Relaxed structures from a DFT study of these cases:
- an N dangling bond (backed by three Ga) with S in place of the N near the interface of SiO2 on the polar faces of GaN
- an N dangling bond (backed by three Ga) near the interface of SiO2 on the polar faces of GaN

They can include metastable forms and reference structures, such as a clean host or a free molecule. Learned potentials proposed many of the starting structures, and made any amorphous part.

A periodic cell (Ga79H5N74O73SSi33, charge +1, net moment 1 μB), relaxed in r2SCAN:
265
Lattice="11.4786 0 0 -0.4415 11.4701 0 0.483 -0.349 25.1699" pbc="T T T"
S 4.099 2.741 0.403
N 2.291 8.858 0.411
N 8.483 7.238 0.515
N 4.617 11.078 0.563
N 9.376 4.207 0.698
N 3.247 5.794 0.701
N 0.131 6.476 0.701
N 5.422 8.034 0.66
N 1.849 0.407 0.799
N 0.963 3.477 0.84
N 6.312 5.003 0.781
N 10.684 9.556 0.842
N 7.721 10.373 0.836
N 10.321 1.188 0.894
N 7.242 1.94 0.867
Ga 4.072 9.342 1.206
Ga 3.683 0.737 1.32
Ga 8.079 5.494 1.331
Ga 1.879 7.094 1.257
Ga 10.272 7.737 1.268
Ga 7.205 8.579 1.334
Ga 0.999 10.057 1.334
Ga 6.754 0.133 1.365
Ga 9.009 2.441 1.441
Ga 2.657 4.118 1.434
Ga 11.105 4.755 1.381
Ga 4.996 6.264 1.415
Ga 0.573 1.693 1.482
Ga 6 3.255 1.471
Ga 9.448 10.898 1.503
N 1.9 7.055 3.237
N 10.257 7.778 3.248
N 4.09 9.325 3.203
N 6.75 0.137 3.323
N 3.673 0.893 3.277
N 2.766 3.995 3.339
N 11.15 4.732 3.324
N 8.075 5.513 3.283
N 4.988 6.279 3.33
N 7.192 8.549 3.277
N 1.021 10.071 3.283
N 0.588 1.681 3.4
N 8.959 2.452 3.384
N 5.873 3.214 3.374
N 9.418 10.855 3.418
Ga 0.125 6.531 3.919
Ga 5.418 8.073 3.941
Ga 2.351 8.822 3.937
Ga 4.548 11.088 3.949
Ga 1.908 0.38 3.964
Ga 10.293 1.177 4.029
Ga 7.192 1.913 3.996
Ga 4.09 2.687 3.954
Ga 0.997 3.473 3.997
Ga 9.384 4.246 3.988
Ga 6.319 5.013 3.987
Ga 3.217 5.789 3.96
Ga 8.514 7.283 3.961
Ga 10.74 9.547 3.958
Ga 7.633 10.333 3.975
N 1.899 0.385 5.908
N 7.173 1.924 5.926
N 4.082 2.697 5.906
N 1.002 3.464 5.919
N 9.375 4.249 5.923
N 6.306 5.006 5.921
N 3.23 5.766 5.892
N 0.13 6.526 5.88
N 8.506 7.286 5.91
N 5.428 8.059 5.899
N 2.353 8.831 5.89
N 10.749 9.561 5.903
N 7.634 10.332 5.923
N 4.545 11.097 5.905
N 10.289 1.169 5.967
Ga 3.655 0.901 6.549
Ga 8.938 2.455 6.544
Ga 11.155 4.734 6.542
Ga 1.909 7.042 6.515
Ga 6.754 0.137 6.568
Ga 0.598 1.675 6.572
Ga 5.856 3.219 6.553
Ga 2.757 3.992 6.552
Ga 8.056 5.514 6.603
Ga 4.987 6.278 6.578
Ga 10.274 7.796 6.551
Ga 7.19 8.557 6.584
Ga 4.113 9.32 6.579
Ga 1.018 10.085 6.581
Ga 9.415 10.824 6.553
N 1.933 7.045 8.435
N 6.764 0.139 8.52
N 3.646 0.903 8.496
N 0.609 1.667 8.521
N 8.921 2.452 8.465
N 5.844 3.227 8.494
N 2.723 4.007 8.488
N 11.146 4.713 8.478
N 4.992 6.273 8.534
N 10.266 7.797 8.496
N 7.199 8.558 8.541
N 4.129 9.318 8.544
N 9.435 10.81 8.496
N 8.035 5.508 8.558
N 1.019 10.092 8.552
Ga 10.27 1.173 9.023
Ga 0.163 6.52 9.01
Ga 7.163 1.948 9.138
Ga 4.052 2.727 9.069
Ga 9.375 4.218 9.137
Ga 2.339 8.795 9.149
Ga 4.546 11.133 9.132
Ga 1.912 0.397 9.234
Ga 0.981 3.458 9.194
Ga 6.265 4.982 9.244
Ga 3.217 5.769 9.182
Ga 8.514 7.284 9.209
Ga 5.461 8.028 9.215
Ga 10.749 9.543 9.216
Ga 7.675 10.343 9.177
N 10.234 1.184 10.897
N 3.988 2.758 10.949
N 0.228 6.521 10.872
N 7.125 1.955 11.083
N 9.358 4.204 11.073
N 3.228 5.763 11.101
N 2.377 8.797 11.093
N 7.74 10.367 11.121
N 4.535 11.151 11.11
N 0.903 3.428 11.212
N 8.511 7.269 11.181
N 5.485 8.05 11.231
N 10.791 9.486 11.249
N 1.931 0.406 11.285
N 6.218 4.953 11.251
Ga 4.13 9.341 11.494
Ga 11.108 4.842 11.613
Ga 6.801 0.16 11.71
Ga 0.434 1.571 11.714
Ga 8.922 2.415 11.674
Ga 5.72 3.118 11.733
Ga 10.352 7.592 11.681
Ga 9.539 10.907 11.688
Ga 3.75 1.048 11.752
Ga 2.721 3.998 11.8
Ga 8.018 5.448 11.775
Ga 1.898 6.997 11.793
Ga 7.272 8.617 11.896
Ga 1.096 10.032 11.918
Ga 4.916 6.264 11.962
O 10.63 6.043 13.06
O 10.961 0.326 13.19
O 4.876 2.041 13.21
H 2.736 3.94 13.324
H 1.687 6.924 13.3
O 6.64 -0.166 13.449
O 8.933 1.983 13.434
O 8.179 5.311 13.564
O 7.401 8.935 13.688
O 1.467 9.759 13.66
O 4.811 6.356 13.786
Si 9.603 5.576 14.248
Si 9.823 0.924 14.26
Si 7.07 10.354 14.411
Si 4.957 2.424 14.815
O 8.498 11.115 14.752
O 6.061 3.632 14.87
O 3.189 8.081 14.89
Si 2.394 9.488 14.935
O 3.543 10.648 14.95
O 10.134 4.237 14.955
Si 3.947 6.669 15.117
O 3.51 2.916 15.342
O 2.826 5.491 15.332
O 9.633 6.819 15.286
O 10.585 1.675 15.471
O 5.43 1.199 15.746
O 0.981 3.508 15.68
O 6.097 10.239 15.719
Si 10.894 3.203 15.933
Si 2.492 4.027 15.936
O 7.383 5.823 16.042
Si 4.731 11.08 15.974
Si 6.78 4.3 16.165
O 1.54 9.543 16.294
Si 8.526 6.933 16.446
O 4.805 6.787 16.53
O 7.901 3.273 16.705
O 8.174 8.508 16.653
O 10.495 9.839 16.843
O 5.623 4.436 17.301
O 10.352 3.351 17.471
O 2.611 4.113 17.526
Si 0.49 9.562 17.49
Si 9.014 9.634 17.478
O 4.204 10.804 17.481
O 8.114 10.966 17.671
Si 5.282 5.934 17.847
O 9.126 6.472 17.88
Si 8.823 3.192 18.045
O 0.535 8.143 18.292
O 0.897 10.762 18.52
O 6.61 6.424 18.691
O 8.581 1.808 18.829
Si 2.76 4.875 18.922
O 4.072 5.83 18.91
Si 4.865 -0.174 19.006
Si 8.001 0.31 18.974
O 9.363 9.176 19.003
O 6.407 0.281 19.107
O 8.358 4.352 19.09
Si 8.141 5.96 19.064
O 1.48 5.809 19.243
O 3.977 1.16 19.29
Si 0.993 7.306 19.602
Si 1.156 -0.129 20.023
O 2.934 3.668 19.971
O 4.01 10.058 20.003
O 1.558 1.434 20.163
Si 3.049 2.092 20.243
O 2.232 8.086 20.291
Si 9.403 10.09 20.346
O 8.12 11.062 20.327
O 8.596 6.594 20.48
O 10.672 11.082 20.477
O 11.224 7.142 20.642
Si 2.845 9.428 20.949
O 1.685 10.555 21.057
Si 9.769 7.365 21.287
O 9.447 8.944 21.476
O 3.751 2.089 21.709
O 5.542 0.043 22.122
O 3.214 9.044 22.507
Si 4.659 1.245 22.694
O 9.707 6.777 22.834
O 5.739 8.961 23.342
O 1.214 7.498 23.42
O 5.031 4.447 23.5
O 11.128 4.514 23.523
O 9.744 2.217 23.641
O 8.456 4.464 23.566
O 2.404 4.918 23.578
O 3.649 0.454 23.712
O 1.109 1.153 23.711
O 5.79 1.966 23.663
O 7.006 6.546 23.668
O 4.324 6.875 23.738
Ga 5.613 10.715 23.697
O 7.793 -0.233 23.798
O 8.275 8.639 23.825
Si 2.233 8.665 23.761
O 9.907 10.639 23.812
Ga 0.833 5.801 23.918
O 1.339 10.031 23.893
Si 9.83 3.757 24.049
Ga 6.731 4.543 24.014
Si 8.596 7.082 23.954
Ga 10.836 0.883 24.091
Si 3.839 5.349 24.071
Si 5.739 7.59 24.069
Si 2.181 0.092 24.204
Si 8.442 10.176 24.24
H 7.718 1.563 25.011
H 1.475 3.084 24.986
H 11.133 9.339 24.997

A periodic cell (Ga79H5N74O73SSi33), relaxed in r2SCAN:
265
Lattice="11.4786 0 0 -0.4415 11.4701 0 0.483 -0.349 25.1699" pbc="T T T"
N 2.294 8.869 0.433
N 8.464 7.224 0.508
S 4.081 2.759 0.556
N 4.613 11.073 0.594
N 9.367 4.197 0.701
N 6.278 4.918 0.731
N 3.211 5.799 0.727
N 0.111 6.495 0.72
N 5.418 8.009 0.676
N 1.886 0.444 0.812
N 10.697 9.568 0.83
N 10.336 1.191 0.908
N 7.236 1.924 0.897
N 0.954 3.498 0.866
N 7.731 10.362 0.853
Ga 4.08 9.324 1.212
Ga 8.023 5.465 1.265
Ga 1.866 7.105 1.268
Ga 10.246 7.748 1.256
Ga 7.198 8.559 1.323
Ga 1.01 10.09 1.311
Ga 6.76 0.115 1.374
Ga 3.704 0.748 1.38
Ga 9.008 2.437 1.438
Ga 11.084 4.766 1.376
Ga 5.005 6.208 1.371
Ga 0.588 1.707 1.489
Ga 5.994 3.235 1.544
Ga 2.647 4.127 1.488
Ga 9.457 10.9 1.502
N 10.246 7.785 3.248
N 4.089 9.319 3.22
N 6.75 0.128 3.342
N 3.674 0.881 3.337
N 11.136 4.737 3.332
N 8.057 5.508 3.261
N 4.984 6.263 3.316
N 1.89 7.061 3.255
N 7.187 8.544 3.28
N 1.016 10.08 3.279
N 0.589 1.685 3.416
N 8.955 2.446 3.392
N 5.877 3.201 3.444
N 2.747 4.005 3.397
N 9.417 10.855 3.425
Ga 0.114 6.535 3.914
Ga 8.504 7.272 3.943
Ga 5.413 8.056 3.926
Ga 2.344 8.828 3.935
Ga 1.903 0.38 3.977
Ga 10.292 1.178 4.027
Ga 7.196 1.899 4.016
Ga 4.079 2.689 3.973
Ga 0.981 3.481 4.013
Ga 9.367 4.25 3.973
Ga 6.315 5.014 3.991
Ga 3.215 5.798 3.966
Ga 10.739 9.547 3.952
Ga 7.634 10.322 3.972
Ga 4.551 11.076 3.969
N 1.892 0.384 5.927
N 7.174 1.917 5.95
N 4.074 2.697 5.934
N 0.991 3.465 5.94
N 9.367 4.249 5.923
N 6.302 5.008 5.935
N 3.228 5.772 5.907
N 0.124 6.527 5.886
N 8.503 7.281 5.907
N 5.424 8.054 5.9
N 2.348 8.834 5.898
N 10.747 9.561 5.906
N 7.634 10.326 5.929
N 4.546 11.092 5.929
N 10.286 1.168 5.974
Ga 8.938 2.455 6.545
Ga 11.144 4.737 6.541
Ga 1.903 7.045 6.514
Ga 10.268 7.795 6.544
Ga 9.413 10.823 6.55
Ga 6.755 0.13 6.575
Ga 3.652 0.899 6.555
Ga 0.592 1.675 6.577
Ga 5.853 3.218 6.553
Ga 2.75 3.997 6.555
Ga 8.051 5.513 6.6
Ga 4.983 6.278 6.582
Ga 7.186 8.551 6.576
Ga 4.11 9.313 6.579
Ga 1.014 10.084 6.584
N 1.928 7.046 8.44
N 6.764 0.137 8.531
N 3.643 0.901 8.508
N 0.606 1.667 8.532
N 8.921 2.453 8.472
N 5.842 3.227 8.502
N 2.719 4.009 8.497
N 11.14 4.715 8.483
N 4.989 6.273 8.543
N 10.261 7.798 8.497
N 7.196 8.556 8.541
N 9.434 10.81 8.5
N 8.032 5.508 8.563
N 4.126 9.314 8.552
N 1.016 10.091 8.561
Ga 10.267 1.172 9.024
Ga 0.159 6.521 9.008
Ga 7.162 1.947 9.136
Ga 4.049 2.727 9.068
Ga 9.372 4.219 9.137
Ga 4.544 11.131 9.132
Ga 1.909 0.396 9.235
Ga 0.977 3.459 9.192
Ga 6.263 4.982 9.243
Ga 3.213 5.771 9.183
Ga 8.511 7.283 9.206
Ga 5.46 8.027 9.214
Ga 2.335 8.795 9.152
Ga 10.746 9.543 9.215
Ga 7.674 10.34 9.175
N 10.231 1.183 10.901
N 0.225 6.522 10.873
N 3.986 2.758 10.952
N 7.124 1.956 11.085
N 9.356 4.204 11.076
N 3.226 5.764 11.106
N 2.374 8.798 11.101
N 7.74 10.366 11.122
N 4.534 11.151 11.115
N 0.901 3.43 11.216
N 8.509 7.268 11.182
N 5.485 8.051 11.234
N 1.929 0.406 11.292
N 6.215 4.954 11.256
N 10.79 9.486 11.255
Ga 4.129 9.341 11.493
Ga 11.106 4.843 11.61
Ga 6.8 0.159 11.706
Ga 3.748 1.048 11.749
Ga 0.433 1.573 11.712
Ga 8.92 2.415 11.674
Ga 5.719 3.118 11.731
Ga 10.35 7.594 11.678
Ga 9.537 10.906 11.688
Ga 2.719 3.999 11.799
Ga 8.016 5.448 11.774
Ga 1.894 6.998 11.795
Ga 7.272 8.616 11.894
Ga 1.094 10.033 11.924
Ga 4.914 6.266 11.962
O 10.63 6.042 13.061
O 10.964 0.329 13.193
O 4.88 2.043 13.211
H 2.735 3.936 13.323
H 1.681 6.93 13.303
O 6.65 -0.162 13.447
O 8.938 1.99 13.437
O 8.179 5.307 13.564
O 7.41 8.937 13.687
O 1.459 9.766 13.671
O 4.81 6.372 13.787
Si 9.602 5.579 14.247
Si 9.826 0.929 14.26
Si 7.078 10.356 14.407
Si 4.96 2.426 14.815
O 8.504 11.119 14.752
O 6.061 3.638 14.87
O 3.176 8.084 14.899
Si 2.39 9.498 14.943
O 3.55 10.649 14.944
O 10.136 4.246 14.963
Si 3.94 6.675 15.116
O 3.512 2.916 15.339
O 2.822 5.491 15.312
O 9.628 6.829 15.276
O 10.585 1.68 15.473
O 5.436 1.2 15.743
O 0.981 3.508 15.676
O 6.104 10.237 15.711
Si 10.894 3.208 15.937
Si 2.493 4.03 15.927
O 7.376 5.841 16.032
Si 4.739 11.079 15.97
Si 6.78 4.314 16.162
O 1.547 9.566 16.307
Si 8.523 6.946 16.439
O 4.793 6.788 16.531
O 7.906 3.293 16.7
O 8.187 8.524 16.653
O 10.505 9.864 16.847
O 5.624 4.444 17.297
O 10.353 3.356 17.474
O 2.618 4.129 17.512
Si 0.497 9.59 17.507
Si 9.025 9.651 17.483
O 4.223 10.793 17.474
O 8.116 10.977 17.671
Si 5.275 5.938 17.85
O 9.123 6.473 17.866
Si 8.82 3.203 18.046
O 0.533 8.168 18.305
O 0.905 10.795 18.529
O 6.607 6.435 18.679
O 8.574 1.819 18.823
Si 2.751 4.876 18.919
O 4.067 5.83 18.912
Si 4.868 -0.179 19.002
Si 8.004 0.317 18.982
O 9.378 9.196 19.005
O 6.412 0.277 19.115
O 8.355 4.365 19.087
Si 8.139 5.974 19.059
O 3.973 1.156 19.244
O 1.466 5.812 19.217
Si 0.993 7.309 19.605
O 2.911 3.662 19.951
O 4.016 10.049 19.988
Si 1.184 -0.126 20.053
O 1.623 1.419 20.248
Si 3.114 2.096 20.26
O 2.257 8.063 20.272
O 8.137 11.076 20.328
Si 9.424 10.105 20.355
O 8.599 6.624 20.456
O 10.688 11.103 20.482
O 11.228 7.141 20.649
Si 2.867 9.403 20.946
O 1.685 10.502 21.057
Si 9.768 7.368 21.297
O 9.472 8.954 21.475
O 3.946 2.159 21.637
O 5.494 0.021 22.199
O 3.247 8.992 22.483
Si 4.886 1.419 22.702
O 9.667 6.756 22.821
O 6.117 2.238 23.371
O 5.75 8.945 23.378
O 4.957 4.528 23.489
O 11.065 4.58 23.537
O 1.16 7.596 23.474
O 9.792 2.218 23.631
O 8.368 4.402 23.618
O 2.34 4.999 23.588
O 6.987 6.569 23.642
O 1.154 1.193 23.727
Ga 5.608 10.687 23.714
O 7.789 -0.243 23.833
O 3.749 0.771 23.766
O 4.26 6.93 23.796
O 8.332 8.646 23.831
Si 2.278 8.69 23.771
O 9.92 10.66 23.824
Ga 6.608 3.961 23.919
Ga 0.775 5.87 23.929
Si 8.534 7.061 23.935
O 1.525 10.14 23.879
Si 9.791 3.762 24.042
Ga 10.886 0.893 24.102
Si 3.787 5.389 24.092
Si 5.739 7.551 24.07
Si 2.318 0.216 24.203
Si 8.456 10.177 24.252
H 7.688 1.549 25.039
H 1.49 3.109 25.013
H 11.128 9.349 24.984

A periodic cell (Ga79H5N74O73SSi33, charge +2), relaxed in HSE06:
265
Lattice="11.4786 0 0 -0.4415 11.4701 0 0.483 -0.349 25.1699" pbc="T T T"
S 4.158 2.652 0.357
N 2.287 8.855 0.407
N 8.485 7.246 0.507
N 5.429 8.039 0.634
N 4.616 11.065 0.555
N 9.373 4.207 0.695
N 3.267 5.808 0.667
N 0.138 6.461 0.687
N 1.809 0.367 0.807
N 0.953 3.454 0.802
N 6.32 5.016 0.772
N 7.715 10.372 0.847
N 10.306 1.183 0.892
N 7.246 1.937 0.857
N 10.667 9.54 0.854
Ga 1.875 7.098 1.247
Ga 4.073 9.322 1.204
Ga 3.643 0.634 1.326
Ga 8.094 5.507 1.334
Ga 10.276 7.721 1.272
Ga 7.21 8.578 1.335
Ga 6.753 0.129 1.374
Ga 2.601 4.176 1.355
Ga 11.1 4.749 1.375
Ga 5.006 6.277 1.41
Ga 0.976 10.018 1.357
Ga 0.555 1.678 1.485
Ga 9.015 2.442 1.453
Ga 6.07 3.278 1.484
Ga 9.443 10.892 1.512
N 3.669 0.885 3.249
N 2.789 3.97 3.243
N 1.907 7.041 3.218
N 10.261 7.765 3.243
N 4.092 9.317 3.19
N 6.748 0.134 3.319
N 11.16 4.721 3.309
N 8.081 5.508 3.276
N 4.995 6.277 3.314
N 7.194 8.542 3.271
N 1.023 10.053 3.289
N 0.588 1.67 3.391
N 8.959 2.449 3.383
N 5.876 3.211 3.356
N 9.419 10.848 3.419
Ga 4.096 2.675 3.94
Ga 3.226 5.774 3.934
Ga 0.13 6.521 3.917
Ga 5.423 8.07 3.944
Ga 2.357 8.806 3.94
Ga 4.55 11.079 3.948
Ga 1.901 0.368 3.966
Ga 10.292 1.17 4.035
Ga 7.197 1.905 4.002
Ga 1.009 3.46 3.975
Ga 9.392 4.242 3.989
Ga 6.325 5.016 3.988
Ga 8.518 7.279 3.964
Ga 10.736 9.535 3.966
Ga 7.635 10.327 3.978
N 1.902 0.378 5.896
N 7.173 1.921 5.919
N 4.083 2.69 5.879
N 1.013 3.459 5.891
N 9.38 4.245 5.914
N 6.31 5.001 5.91
N 3.233 5.751 5.86
N 0.134 6.519 5.867
N 8.509 7.281 5.903
N 5.429 8.053 5.89
N 2.358 8.821 5.881
N 10.749 9.554 5.899
N 7.634 10.326 5.916
N 4.544 11.091 5.891
N 10.291 1.165 5.962
Ga 3.656 0.896 6.544
Ga 8.941 2.451 6.543
Ga 5.857 3.215 6.549
Ga 2.761 3.985 6.545
Ga 11.162 4.727 6.533
Ga 1.913 7.03 6.505
Ga 6.755 0.132 6.566
Ga 0.602 1.671 6.565
Ga 8.06 5.51 6.602
Ga 4.987 6.271 6.571
Ga 10.277 7.788 6.551
Ga 7.192 8.552 6.585
Ga 4.115 9.314 6.577
Ga 1.02 10.076 6.577
Ga 9.416 10.818 6.554
N 1.935 7.036 8.419
N 6.765 0.136 8.509
N 3.648 0.901 8.482
N 0.613 1.665 8.506
N 8.922 2.449 8.456
N 5.844 3.224 8.482
N 2.726 4.001 8.473
N 11.15 4.707 8.462
N 8.036 5.506 8.549
N 4.993 6.268 8.52
N 10.268 7.792 8.489
N 7.201 8.555 8.533
N 4.132 9.314 8.534
N 1.021 10.088 8.538
N 9.437 10.805 8.49
Ga 10.273 1.169 9.014
Ga 0.165 6.513 9.003
Ga 7.164 1.945 9.131
Ga 4.054 2.723 9.063
Ga 9.378 4.216 9.13
Ga 2.339 8.789 9.137
Ga 4.548 11.131 9.126
Ga 1.913 0.393 9.225
Ga 0.983 3.453 9.189
Ga 6.267 4.979 9.242
Ga 3.22 5.764 9.174
Ga 8.515 7.281 9.207
Ga 5.464 8.022 9.21
Ga 10.753 9.539 9.213
Ga 7.676 10.34 9.173
N 10.237 1.182 10.882
N 3.991 2.756 10.939
N 0.226 6.516 10.861
N 7.125 1.955 11.07
N 9.36 4.206 11.06
N 3.231 5.76 11.089
N 2.378 8.796 11.073
N 7.742 10.369 11.113
N 4.535 11.149 11.099
N 0.9 3.425 11.198
N 6.22 4.952 11.243
N 8.51 7.272 11.174
N 5.485 8.05 11.218
N 10.795 9.483 11.241
N 1.934 0.405 11.267
Ga 4.129 9.339 11.473
Ga 11.107 4.841 11.605
Ga 6.801 0.16 11.703
Ga 3.751 1.048 11.737
Ga 0.435 1.567 11.7
Ga 8.925 2.414 11.657
Ga 5.721 3.117 11.727
Ga 10.352 7.589 11.673
Ga 9.542 10.907 11.677
Ga 2.718 3.996 11.787
Ga 8.023 5.449 11.772
Ga 1.899 6.997 11.775
Ga 7.27 8.622 11.892
Ga 1.102 10.031 11.908
Ga 4.915 6.263 11.958
O 10.627 6.05 13.048
O 10.961 0.334 13.169
O 4.875 2.064 13.205
H 2.725 3.934 13.316
H 1.685 6.937 13.289
O 6.632 -0.152 13.44
O 8.949 1.994 13.414
O 8.192 5.313 13.558
O 1.525 9.777 13.639
O 7.384 8.96 13.679
O 4.792 6.368 13.779
Si 9.828 0.935 14.243
Si 9.611 5.582 14.245
Si 7.063 10.378 14.404
O 8.496 11.133 14.73
Si 4.956 2.433 14.815
O 6.067 3.631 14.888
O 3.181 8.076 14.916
Si 2.399 9.488 14.944
O 10.155 4.251 14.954
O 3.545 10.64 15.011
Si 3.946 6.668 15.123
O 3.512 2.927 15.341
O 2.828 5.491 15.344
O 9.63 6.821 15.285
O 10.596 1.686 15.449
O 5.419 1.21 15.747
O 0.989 3.51 15.698
O 6.106 10.269 15.724
Si 10.902 3.207 15.929
Si 2.497 4.03 15.947
Si 4.739 11.097 16.005
O 7.395 5.811 16.055
Si 6.789 4.29 16.181
O 1.505 9.541 16.275
O 4.816 6.775 16.53
Si 8.531 6.926 16.451
O 7.906 3.266 16.724
O 8.172 8.497 16.67
O 10.477 9.843 16.863
O 5.638 4.433 17.318
O 10.36 3.345 17.466
O 2.624 4.113 17.54
Si 0.478 9.568 17.484
Si 9 9.627 17.495
O 4.239 10.853 17.531
O 8.1 10.955 17.702
Si 5.301 5.933 17.849
O 9.136 6.466 17.882
Si 8.839 3.189 18.052
O 0.543 8.157 18.299
O 0.898 10.77 18.507
O 6.626 6.418 18.702
O 8.613 1.808 18.843
Si 2.779 4.886 18.925
O 4.093 5.832 18.916
Si 8.019 0.32 19.001
O 9.356 9.171 19.018
Si 4.895 -0.139 19.056
O 8.381 4.348 19.101
Si 8.157 5.953 19.066
O 6.43 0.314 19.173
O 1.506 5.827 19.25
O 4.01 1.188 19.389
Si 1.011 7.32 19.597
Si 1.153 -0.119 20.002
O 2.946 3.688 19.994
O 1.545 1.448 20.141
O 4.046 10.102 20.073
Si 3.021 2.116 20.267
O 2.247 8.112 20.287
Si 9.412 10.09 20.35
O 8.138 11.07 20.352
O 8.621 6.586 20.483
O 10.681 11.077 20.473
O 11.248 7.152 20.646
Si 2.843 9.45 20.95
O 1.69 10.581 21.042
Si 9.789 7.372 21.273
O 9.462 8.945 21.48
O 3.617 2.117 21.802
O 5.614 0.297 22.28
O 3.19 9.078 22.523
Si 4.47 1.245 22.787
O 9.733 6.802 22.837
O 5.727 8.986 23.304
O 1.262 7.443 23.403
O 5.083 4.463 23.511
O 11.154 4.475 23.529
O 9.7 2.226 23.65
O 8.483 4.502 23.56
O 2.444 4.886 23.577
O 7.026 6.588 23.643
O 3.553 0.31 23.719
O 1.07 1.123 23.73
O 4.351 6.885 23.702
Ga 5.621 10.721 23.707
O 7.789 -0.212 23.845
Si 2.217 8.647 23.758
O 8.256 8.657 23.829
O 9.893 10.642 23.827
Ga 0.859 5.762 23.902
Si 8.623 7.113 23.946
O 1.246 9.96 23.906
Si 9.833 3.763 24.048
Ga 6.778 4.678 24.012
Si 3.869 5.366 24.04
Si 5.75 7.623 24.044
Ga 10.789 0.891 24.087
O 5.266 2.067 24.078
Si 2.078 0.012 24.228
Si 8.435 10.185 24.26
H 7.778 1.547 25.006
H 1.425 3.05 24.951
H 11.129 9.327 25.011
